Computed values

C17H18O4S [P2_1] by DFT-HSE06 -> theoretical band gap Eg 4.48 eV
Rb2PaO4 [I4/mmm] by DFT-r2SCAN -> theoretical band gap Eg 0.00 eV